Simulation summary

At the r2SCAN level, MnNiCuGa [F-43m] shows an electrons per atom (filled shells, Ga 4s) of 1.3, a band centre from the Fermi level (filled shells, Ga 4s) of -7.46 eV, an electrons per atom (filled shells, Ga 4p) of 2.9 and a band centre from the Fermi level (filled shells, Ga 4p) of -3.78 eV. According to r2SCAN, tetragonal LaPd4In8 [I4/mmm] has an electrons per atom (filled shells, La 5d) of 2.3, a band centre from the Fermi level (filled shells, La 5d) of -2.27 eV, an electrons per atom (filled shells, La 4f) of 0.1, a band centre from the Fermi level (filled shells, La 4f) of -1.76 eV, an electrons per atom (filled shells, Pd 4d) of 9.3 and a band centre from the Fermi level (filled shells, Pd 4d) of -3.22 eV. According to r2SCAN, rhombohedral SrRhZnGa [R3m] has an electrons per atom (filled shells, Ga 4p) of 2.8 and a band centre from the Fermi level (filled shells, Ga 4p) of -2.77 eV. According to r2SCAN, Ti3Mn2Cu [P4/mmm] has an electrons per atom (filled shells, Ti 3d) of 3.0, a band centre from the Fermi level (filled shells, Ti 3d) of -1.75 eV, an electrons per atom (filled shells, Mn 3d) of 5.8, a band centre from the Fermi level (filled shells, Mn 3d) of -2.18 eV, an electrons per atom (filled shells, Cu 3d) of 9.6 and a band centre from the Fermi level (filled shells, Cu 3d) of -3.57 eV. At the r2SCAN+U level, monoclinic Na2NiOsO6 [P21/c] shows an electrons per atom (filled shells, Ni 3d) of 8.1, a band centre from the valence band top (filled shells, Ni 3d) of -2.73 eV, an electrons per atom (filled shells, Os 5d) of 4.7, a band centre from the valence band top (filled shells, Os 5d) of -5.96 eV, an electrons per atom (filled shells, O 2p) of 4.9 and a band centre from the valence band top (filled shells, O 2p) of -2.60 eV. At the r2SCAN+rVV10 level, triclinic Li2ThSnCl8 [P-1] shows an electrons per atom (filled shells, Cl 3p) of 5.4 and a band centre from the valence band top (filled shells, Cl 3p) of -2.43 eV. At the r2SCAN+U level, Li7Mn5O12 [P-1] shows an electrons per atom (filled shells, Mn 3d) of 4.9, a band centre from the valence band top (filled shells, Mn 3d) of -4.13 eV, an electrons per atom (filled shells, O 2p) of 5.1 and a band centre from the valence band top (filled shells, O 2p) of -3.53 eV. At the r2SCAN level, Ta3IrAl2C [Fd-3m] shows an electrons per atom (filled shells, C 2p) of 3.3 and a band centre from the Fermi level (filled shells, C 2p) of -4.94 eV. At the r2SCAN level, Na2CrSb2S6 [C2/m] shows an electrons per atom (filled shells, Cr 3d) of 4.7, a band centre from the Fermi level (filled shells, Cr 3d) of -2.69 eV, an electrons per atom (filled shells, Sb 5s) of 1.8, a band centre from the Fermi level (filled shells, Sb 5s) of -8.63 eV, an electrons per atom (filled shells, Sb 5p) of 2.3 and an electrons per atom (filled shells, S 3p) of 4.7. According to r2SCAN, orthorhombic Cs2TlTaO4 [Imm2] has an electrons per atom (filled shells, Ta 5d) of 2.6, a band centre from the valence band top (filled shells, Ta 5d) of -2.50 eV, an electrons per atom (filled shells, O 2p) of 5.0 and a band centre from the valence band top (filled shells, O 2p) of -1.55 eV. According to r2SCAN, orthorhombic V2Pd8As [Immm] has an electrons per atom (filled shells, As 4p) of 3.4 and a band centre from the Fermi level (filled shells, As 4p) of -5.17 eV. According to r2SCAN+U, orthorhombic CsCuRhF6 [Imma] has an electrons per atom (filled shells, F 2p) of 5.6 and a band centre from the valence band top (filled shells, F 2p) of -4.45 eV. According to r2SCAN, Ba2CuGa [P21/m] has an electrons per atom (filled shells, Ga 4p) of 3.4 and a band centre from the Fermi level (filled shells, Ga 4p) of -1.27 eV. At the r2SCAN level, monoclinic LaMg2Ni2 [C2/m] shows an electrons per atom (filled shells, La 5d) of 2.7, a band centre from the Fermi level (filled shells, La 5d) of -2.17 eV, an electrons per atom (filled shells, La 4f) of 0.2, a band centre from the Fermi level (filled shells, La 4f) of -1.54 eV, an electrons per atom (filled shells, Ni 3d) of 9.0 and a band centre from the Fermi level (filled shells, Ni 3d) of -1.80 eV. At the r2SCAN level, hexagonal Ag5Al [P-62m] shows an electrons per atom (filled shells, Ag 4d) of 9.8, a band centre from the Fermi level (filled shells, Ag 4d) of -5.12 eV, an electrons per atom (filled shells, Al 3p) of 2.8 and a band centre from the Fermi level (filled shells, Al 3p) of -3.32 eV. At the r2SCAN level, rhombohedral Mg2CuAu4Sn [R-3m] shows an electrons per atom (filled shells, Cu 3d) of 9.8, a band centre from the Fermi level (filled shells, Cu 3d) of -2.55 eV, an electrons per atom (filled shells, Au 5d) of 9.8, a band centre from the Fermi level (filled shells, Au 5d) of -5.08 eV, an electrons per atom (filled shells, Sn 5s) of 1.7 and a band centre from the Fermi level (filled shells, Sn 5s) of -7.58 eV. At the r2SCAN level, tetragonal CaFeRhAs2 [I-4m2] shows an electrons per atom (filled shells, Fe 3d) of 6.8, a band centre from the Fermi level (filled shells, Fe 3d) of -2.71 eV, an electrons per atom (filled shells, Rh 4d) of 8.5, a band centre from the Fermi level (filled shells, Rh 4d) of -3.03 eV, an electrons per atom (filled shells, As 4s) of 1.7 and a band centre from the Fermi level (filled shells, As 4s) of -12.10 eV. According to r2SCAN, Zr3PtP [Cmcm] has an electrons per atom (filled shells, Zr 4d) of 3.0, a band centre from the Fermi level (filled shells, Zr 4d) of -2.38 eV, an electrons per atom (filled shells, Pt 5d) of 8.8, a band centre from the Fermi level (filled shells, Pt 5d) of -4.04 eV, an electrons per atom (filled shells, P 3p) of 3.7 and a band centre from the Fermi level (filled shells, P 3p) of -3.96 eV. According to r2SCAN, orthorhombic Sr2PtO4 [Pbam] has an electrons per atom (filled shells, Pt 5d) of 7.7, a band centre from the valence band top (filled shells, Pt 5d) of -3.72 eV, an electrons per atom (filled shells, O 2p) of 5.1 and a band centre from the valence band top (filled shells, O 2p) of -3.08 eV. According to r2SCAN, trigonal RbCrOsO6 [P312] has an electrons per atom (filled shells, O 2p) of 4.8 and a band centre from the valence band top (filled shells, O 2p) of -3.80 eV. According to r2SCAN, BaSbO3 [R-3] has an electrons per atom (filled shells, Ba 5p) of 5.9, a band centre from the valence band top (filled shells, Ba 5p) of -12.71 eV, an electrons per atom (filled shells, Sb 5s) of 1.2, a band centre from the valence band top (filled shells, Sb 5s) of -7.51 eV, an electrons per atom (filled shells, Sb 5p) of 1.2 and a band centre from the valence band top (filled shells, Sb 5p) of -6.02 eV. At the r2SCAN level, K2ZrH6 [Ama2] shows an electrons per atom (filled shells, K 3p) of 6.0, a band centre from the valence band top (filled shells, K 3p) of -12.59 eV, an electrons per atom (filled shells, Zr 4d) of 2.9, a band centre from the valence band top (filled shells, Zr 4d) of -1.09 eV, an electrons per atom (filled shells, H 1s) of 1.3 and a band centre from the valence band top (filled shells, H 1s) of -1.39 eV. At the r2SCAN level, cubic WFeSn [F-43m] shows an electrons per atom (filled shells, Sn 5p) of 3.0 and a band centre from the valence band top (filled shells, Sn 5p) of -3.27 eV. According to r2SCAN, orthorhombic K3Hg2 [Immm] has an electrons per atom (filled shells, K 3p) of 6.0, a band centre from the Fermi level (filled shells, K 3p) of -15.89 eV, an electrons per atom (filled shells, Hg 5d) of 10 and a band centre from the Fermi level (filled shells, Hg 5d) of -7.62 eV. At the r2SCAN level, tetragonal CaLa3In12 [P4/mmm] shows an electrons per atom (filled shells, La 5d) of 2.5, a band centre from the Fermi level (filled shells, La 5d) of -2.09 eV, an electrons per atom (filled shells, La 4f) of 0.1, a band centre from the Fermi level (filled shells, La 4f) of -1.17 eV, an electrons per atom (filled shells, In 5s) of 1.2 and a band centre from the Fermi level (filled shells, In 5s) of -5.13 eV. According to r2SCAN, triclinic CuSnF6 [P-1] has an electrons per atom (filled shells, F 2p) of 5.6 and a band centre from the valence band top (filled shells, F 2p) of -4.12 eV. According to r2SCAN, triclinic Pd3PtIn [P-1] has an electrons per atom (filled shells, In 5p) of 2.0 and a band centre from the Fermi level (filled shells, In 5p) of -3.85 eV. According to r2SCAN, tetragonal La5AlSn2 [I4/mcm] has an electrons per atom (filled shells, La 5d) of 2.2, a band centre from the Fermi level (filled shells, La 5d) of -1.39 eV, an electrons per atom (filled shells, La 4f) of 0.1, a band centre from the Fermi level (filled shells, La 4f) of -0.98 eV, an electrons per atom (filled shells, Al 3p) of 2.3 and a band centre from the Fermi level (filled shells, Al 3p) of -1.01 eV. According to r2SCAN, tetragonal LaRu2Ge2 [I4/mmm] has an electrons per atom (filled shells, Ge 4s) of 1.3, a band centre from the Fermi level (filled shells, Ge 4s) of -9.14 eV, an electrons per atom (filled shells, Ge 4p) of 2.7 and a band centre from the Fermi level (filled shells, Ge 4p) of -3.32 eV. According to r2SCAN, HfPt5P [P4/mmm] has an electrons per atom (filled shells, Hf 5d) of 2.9, a band centre from the Fermi level (filled shells, Hf 5d) of -4.48 eV, an electrons per atom (filled shells, Pt 5d) of 8.9, a band centre from the Fermi level (filled shells, Pt 5d) of -4.31 eV, an electrons per atom (filled shells, P 3p) of 3.5 and a band centre from the Fermi level (filled shells, P 3p) of -6.57 eV. According to r2SCAN+rVV10, trigonal LaAgP2Se6 [P-31c] has an electrons per atom (filled shells, Ag 4d) of 9.9, a band centre from the valence band top (filled shells, Ag 4d) of -3.05 eV, an electrons per atom (filled shells, La 5d) of 1.7, an electrons per atom (filled shells, La 4f) of 0.2, a band centre from the valence band top (filled shells, La 4f) of -1.26 eV and an electrons per atom (filled shells, P 3p) of 3.0. At the r2SCAN+rVV10 level, monoclinic Tl2TcBr2F4 [C2/m] shows an electrons per atom (filled shells, Tl 6s) of 1.9, a band centre from the valence band top (filled shells, Tl 6s) of -3.12 eV, an electrons per atom (filled shells, Tl 6p) of 0.5, a band centre from the valence band top (filled shells, Tl 6p) of -3.23 eV, an electrons per atom (filled shells, Tc 4d) of 4.8 and a band centre from the valence band top (filled shells, Tc 4d) of -3.18 eV.